DFT results

When a Si vacancy near the interface of SiO2 on relaxed Si0.25Ge0.75(001) (1.0 Å into the Si0.25Ge0.75 from interface 1, at a site bonded to 1 Ge + 1 O + 2 Si) is calculated with r2SCAN (remark: one site in one model; a nearby site is lower; a lower state of another sort isn't counted; includes a wider rearrangement of the stack; its rebonding leaves an atom further out short of a bond; the same calculation in HSE06 missed its lab check), the defect transition level (0/-1) above E$_V$ of Si$_{0.25}$Ge$_{0.75}$ is 0.03 eV.